First-principles data

According to r2SCAN, Sc2YAs3 [P-3m1] has an elastic constant (C11) of 162 GPa, an elastic constant (C12) of 44.9 GPa, an elastic constant (C13) of 56.1 GPa, an elastic constant (C33) of 151 GPa, an elastic constant (C44) of 69.9 GPa and an elastic constant (C14) of 16.3 GPa.
According to r2SCAN, Sc3Au2Ga [P4/mmm] has an elastic constant (C11) of 135 GPa, an elastic constant (C12) of 85.6 GPa, an elastic constant (C13) of 88.2 GPa, an elastic constant (C33) of 139 GPa, an elastic constant (C44) of 56.7 GPa and an elastic constant (C66) of 59.8 GPa.
According to r2SCAN, Hf2ZrCo3 [P4/mmm] has an elastic constant (C11) of 254 GPa, an elastic constant (C12) of 90.1 GPa, an elastic constant (C13) of 89.8 GPa, an elastic constant (C33) of 255 GPa, an elastic constant (C44) of 75.6 GPa and an elastic constant (C66) of 76.6 GPa.
At the r2SCAN level, Bi2OS2 [Cmc21] shows an elastic constant (C44) of 22.4 GPa, an elastic constant (C55) of 27.7 GPa and an elastic constant (C66) of 33.5 GPa.
At the r2SCAN level, SnMgSe2 [R-3m] shows an elastic constant (C11) of 96.3 GPa, an elastic constant (C12) of 37.4 GPa, an elastic constant (C13) of 42.1 GPa, an elastic constant (C33) of 97.1 GPa, an elastic constant (C44) of 38.4 GPa and an elastic constant (C14) of 7.6 GPa.
According to r2SCAN, Ru2TmBa3O9 [P63/mmc] has an elastic constant (C11) of 225 GPa, an elastic constant (C12) of 81.4 GPa, an elastic constant (C13) of 90.6 GPa, an elastic constant (C33) of 243 GPa and an elastic constant (C44) of 50.1 GPa.
At the r2SCAN level, SrLaZn4 [Imm2] shows an elastic constant (C11) of 102 GPa, an elastic constant (C12) of 26.6 GPa, an elastic constant (C13) of 40.6 GPa, an elastic constant (C22) of 56.9 GPa, an elastic constant (C23) of 21.8 GPa and an elastic constant (C33) of 60.3 GPa.
According to r²SCAN+rVV10, Sn4OS3 [Pmn21] has an elastic constant (C44) of 12.0 GPa, an elastic constant (C55) of 19.4 GPa and an elastic constant (C66) of 16.2 GPa.
At the r2SCAN level, Ag3Zn4 [Immm] shows an elastic constant (C11) of 132 GPa, an elastic constant (C12) of 105 GPa, an elastic constant (C13) of 85.1 GPa, an elastic constant (C22) of 101 GPa, an elastic constant (C23) of 107 GPa and an elastic constant (C33) of 131 GPa.
According to r2SCAN, Ba2MgIn [Cmcm] has an elastic constant (C11) of 48.9 GPa, an elastic constant (C12) of 10.7 GPa, an elastic constant (C13) of 8.4 GPa, an elastic constant (C22) of 45.5 GPa, an elastic constant (C23) of 14.5 GPa and an elastic constant (C33) of 40.4 GPa.
According to r2SCAN, CrBAsO [Pmc21] has an elastic constant (C44) of 69.4 GPa, an elastic constant (C55) of 66.7 GPa and an elastic constant (C66) of 71.7 GPa.
According to r2SCAN, Co12Eu2P7 [P-6] has an elastic constant (C11) of 328 GPa, an elastic constant (C12) of 123 GPa, an elastic constant (C13) of 114 GPa, an elastic constant (C33) of 291 GPa and an elastic constant (C44) of 121 GPa.
At the r²SCAN+rVV10 level, CsKNaBi [P-3m1] shows an elastic constant (C11) of 27.4 GPa, an elastic constant (C12) of 8.2 GPa, an elastic constant (C13) of 6.7 GPa, an elastic constant (C33) of 20.9 GPa, an elastic constant (C44) of 7.7 GPa and an elastic constant (C14) of -0.2 GPa.
At the r2SCAN level, PbPdI4O12 [P1] shows an elastic constant (C11) of 36.1 GPa, an elastic constant (C12) of 9.4 GPa, an elastic constant (C13) of 16.9 GPa, an elastic constant (C22) of 63.5 GPa, an elastic constant (C23) of 13.1 GPa and an elastic constant (C33) of 75.7 GPa.
At the r2SCAN level, Sr4CaTa3O12 [Im-3m] shows an elastic constant (C11) of 328 GPa, an elastic constant (C12) of 78.3 GPa and an elastic constant (C44) of 63.2 GPa.
At the r2SCAN level, Zr2CrS4 [C2/m] shows an elastic constant (C44) of 39.2 GPa, an elastic constant (C55) of 40.0 GPa, an elastic constant (C66) of 51.0 GPa, an elastic constant (C15) of -5.6 GPa, an elastic constant (C25) of -6.3 GPa and an elastic constant (C35) of -5.4 GPa.
At the r2SCAN level, Pd6PtAg2 [C2/m] shows an elastic constant (C46) of -1.1 GPa.
At the r²SCAN+rVV10 level, Sn2Se3 (tin sesquiselenide) [Cc] shows an elastic constant (C46) of 2.7 GPa.
According to r2SCAN, Pt5FeMg2 [Pbam] has an elastic constant (C44) of 91.8 GPa, an elastic constant (C55) of 99.8 GPa and an elastic constant (C66) of 42.5 GPa.
At the r2SCAN level, In4Pd2MgLa [Amm2] shows an elastic constant (C11) of 100 GPa, an elastic constant (C12) of 71.9 GPa, an elastic constant (C13) of 62.1 GPa, an elastic constant (C22) of 119 GPa, an elastic constant (C23) of 51.4 GPa and an elastic constant (C33) of 110 GPa.
According to r2SCAN, Ni4FeLa [P-6m2] has an elastic constant (C11) of 202 GPa, an elastic constant (C12) of 92.4 GPa, an elastic constant (C13) of 97.8 GPa, an elastic constant (C33) of 280 GPa and an elastic constant (C44) of 62.2 GPa.
According to r2SCAN, TiInNiSe3 [P21/m] has an elastic constant (C11) of 40.8 GPa, an elastic constant (C12) of 21.4 GPa, an elastic constant (C13) of 29.2 GPa, an elastic constant (C22) of 93.5 GPa, an elastic constant (C23) of 24.6 GPa and an elastic constant (C33) of 67.3 GPa.
According to r²SCAN+rVV10, Ga2S3 (gallium sesquisulfide) [C2/m] has an elastic constant (C46) of -1.3 GPa.
At the r2SCAN level, Mn8TaZr3 [Cm] shows an elastic constant (C44) of 86.5 GPa, an elastic constant (C55) of 74.5 GPa, an elastic constant (C66) of 83.0 GPa, an elastic constant (C15) of 7.2 GPa, an elastic constant (C25) of -3.8 GPa and an elastic constant (C35) of 8.3 GPa.
At the r2SCAN level, SrMg9Cu3 [C2/m] shows an elastic constant (C11) of 84.2 GPa, an elastic constant (C12) of 22.0 GPa, an elastic constant (C13) of 32.9 GPa, an elastic constant (C22) of 72.1 GPa, an elastic constant (C23) of 37.2 GPa and an elastic constant (C33) of 75.8 GPa.
At the r2SCAN level, half-Heusler FeTiSb shows an elastic constant (C11) of 183 GPa, an elastic constant (C12) of 61.1 GPa and an elastic constant (C44) of 67.5 GPa.
According to r2SCAN, ZrCrAgS4 [Cm] has an elastic constant (C46) of -11.6 GPa.
According to r²SCAN+rVV10, Sn2Se3S [P-1] has an elastic constant (C44) of 37.5 GPa, an elastic constant (C55) of 14.8 GPa, an elastic constant (C66) of 13.1 GPa, an elastic constant (C14) of 0.1 GPa, an elastic constant (C15) of 2.0 GPa and an elastic constant (C16) of -0.3 GPa.
According to r2SCAN, SnAuP2 [C2/m] has an elastic constant (C44) of 25.3 GPa, an elastic constant (C55) of 47.5 GPa, an elastic constant (C66) of 40.4 GPa, an elastic constant (C15) of 32.9 GPa, an elastic constant (C25) of -19.1 GPa and an elastic constant (C35) of 16.0 GPa.
According to r²SCAN+U, NiBiLaBaO6 [P1] has an elastic constant (C11) of 191 GPa, an elastic constant (C12) of 83.7 GPa, an elastic constant (C13) of 103 GPa, an elastic constant (C22) of 190 GPa, an elastic constant (C23) of 103 GPa and an elastic constant (C33) of 220 GPa.
At the r2SCAN level, Sn2Mg6Ge [Immm] shows an elastic constant (C44) of 42.4 GPa, an elastic constant (C55) of 35.9 GPa and an elastic constant (C66) of 40.8 GPa.
At the r2SCAN level, CuBSe2 [Pna21] shows an elastic constant (C44) of 50.8 GPa, an elastic constant (C55) of 46.8 GPa and an elastic constant (C66) of 54.5 GPa.